First-principles data

When Ag5Cu2 (space group R-3m, no. 166) is calculated with r²SCAN+SOC, the density of states within about 0.2 eV of the Fermi level is 0.267 states/eV per atom.
When Co substituting for Mo in MoN (space group P3m1, no. 156) (1 in every 18 substituted) is calculated with MACE-MPA-0 (machine-learned potential), the substitution energy is 1.04 eV.
We ran PBEsol+DMFT on Ti2Nb2CN3 (space group C2/m) and found that its largest lasting moment of a d shell in the paramagnet is 0.076 μB and its largest instantaneous moment of a d shell is 1.611 μB.
When the (100) surface of MoRu2Ni (space group Imm2) (5.4 Å film) is calculated with DFT-r2SCAN, the surface energy is 2.86 J/m2.
When Ga substituting for B in Sc2Rh5CuB2 (space group P4/mbm, no. 127) (1 in every 8 substituted) is calculated with HSEsol, the density of states within about 0.4 eV of the Fermi level is 0.347 states/eV per atom.
When a sheet of MgV2O2F8 is calculated with DFT-PBEsol, the electron affinity is 6.34 eV.
When HfMoN (space group P4/nmm, no. 129) is calculated with DFT-r2SCAN, the lattice constant a is 3.179 Å and the lattice constant c is 7.801 Å.
We ran DFT-r2SCAN on MgLaZn2In (space group I-4m2, no. 119) and found that its density of states within about 0.4 eV of the Fermi level is 0.497 states/eV per atom.
We ran DFT-r2SCAN on Ba3Zr2TiO9 (space group P-3m1) and found that its computed widest gap near the Fermi level is 3.000 eV and its computed gap between filled and empty levels is 3.000 eV.
We ran DFT-HSE06 on a neutral S-site vacancy (3-fold site) in GaSeS (space group P1, no. 1) (36 atoms per supercell) and found that its computed widest gap near the Fermi level is 1.743 eV and its computed gap between filled and empty levels is 1.743 eV.
When La3MnInS7 (space group P63) is calculated with MACE-MPA-0 (machine-learned potential) (remark: not the ground state), the elastic constant C44 is 26.98 GPa, the highest zone-centre vibration of the computed cell is 330.4 cm⁻¹, the Poisson's ratio (Hill average) is 0.285, the longitudinal speed of sound in a polycrystal is 4.106 km/s, the transverse speed of sound in a polycrystal is 2.252 km/s and the elastic Debye temperature is 258.5 K.
When the (110) surface of FeAuZn (space group P4/nmm) (8.3 Å film) is calculated with PBEsol+DMFT, the largest lasting moment of a d shell in the paramagnet is 2.340 μB and the largest instantaneous moment of a d shell is 2.611 μB.
We ran DFT (LDA) on a neutral Ge-site vacancy (site 4 of 6) in Ge11Si (space group C2, no. 5) (48-atom cell, Si-rich growth conditions) (remark: doubtful: it includes the strain energy of another functional's geometry) and found that its defect formation energy is 2.23 eV.
When SnPt2STe3Se2 (space group Cm, no. 8) is calculated with r²SCAN+D3(BJ), the mean distance from Se to its 3 nearest neighbours is 2.610 Å and the mean distance from Te to its 3 nearest neighbours is 2.767 Å.
We ran DFT-PBEsol on KRbAsOF5 (space group Imm2) (remark: doubtful) and found that its hole mass (harmonic mean over directions) is 3.387 m_e.
We ran HISS on a slab cut parallel to the (001) plane of WCr (approximately 12 Å thick) and found that its computed band gap is 0.00 eV.
When a neutral Cu vacancy (site 1 of 3) in PtCu6 (space group R-3m) (28-atom cell, Cu-rich) is calculated with DFT-HSE06 (remark: doubtful: it includes the strain energy of another functional's geometry), the defect formation energy is 0.83 eV.
We ran DFT-PBEsol on the (101) surface of CsCo2P2 (space group I4/mmm) (14.1 Å film) and found that its mean distance to the nearest neighbour is 2.404 Å, its distance between the film's outermost nuclei is 13.03 Å and its shortest distance between two atoms is 2.094 Å.
When the (110) facet of K3Sb2 (space group C2/c, no. 15) (d_slab = 19.3 Å) is calculated with DFT-r2SCAN, the surface energy is 0.21 J/m2.
When Sn substituting for In (site 3 of 3) in Sc3In3Ga2N8 (space group Pm) (1 in 6) is calculated with DFT-PBEsol, the substitution energy is 0.66 eV.
When Ti4VMo (space group Amm2, no. 38) is calculated with DFT-r2SCAN, the density of states within about 0.4 eV of the Fermi level is 1.494 states/eV per atom.
We ran DFT-PBEsol on Pb substituting for In (site 7 of 7) in In7GaP6As2 (space group P3m1, no. 156) (1 in every 21 substituted) (remark: doubtful) and found that its substitution energy is 1.25 eV.
We ran DFT-PBEsol on CuInSTe (space group Cc) and found that its volume is 24.8 Å³/atom.
When the neutral N interstitial in Be12Au (space group I4/mmm, no. 139) (52-atom cell, Au-rich growth conditions) is calculated with DFT-HSE06 (remark: doubtful: it includes the strain energy of another functional's geometry), the defect formation energy is 0.76 eV.
We ran SevenNet-l3i5 (machine-learned potential) on H3InNF3 (space group Aem2, no. 39) and found that its volume is 11.8 Å³/atom.
When Cu substituting for Cr in TiCr2 (space group Fd-3m, no. 227) (1 in every 16 substituted) is calculated with DFT-PBEsol, the substitution energy is 0.96 eV.
When Hg substituting for Ga (site 3 of 5) in In3Ga5TeSe7 (space group P3m1, no. 156) (1 in every 15 substituted) is calculated with DFT (LDA) (remark: doubtful: it includes the strain energy of another functional's geometry), the substitution energy is 0.78 eV.
We ran DFT-PBEsol on a neutral Te vacancy (site 2 of 2) in Ba4SeTe3 (space group Cmmm) (32-atom cell, from the pure elements) (remark: doubtful) and found that its defect formation energy is 3.76 eV.
We ran HSEsol on the (10-11) facet of Co2Cu2Al (space group R-3m, no. 166) (d_slab = 4.4 Å) and found that its density of states within about 0.2 eV of the Fermi level is 0.314 states/eV per atom, its spin polarisation near the Fermi level is -18.51 % and its largest spin moment on one atom is 1.997 μB.
We ran DFT-r2SCAN on the (100) facet of Ba2Au5Ga (space group I4mm, no. 107) (d_slab = 13.0 Å) (remark: doubtful: the cells may differ in a second way, such as a distortion that only some of them made, so their differences needn't come from the stated change) and found that its surface energy is 0.70 J/m2.
We ran optB88-vdW on the (100) facet of YMnPdSi2 (space group I-4m2, no. 119) (d_slab = 8.0 Å) (remark: doubtful: it includes the strain energy of another functional's geometry) and found that its surface energy is 1.91 J/m2.
When NbFe3Ga2 (space group P-3m1) is calculated with MACE-MPA-0 (machine-learned potential), the energy of formation is -0.17 eV/atom.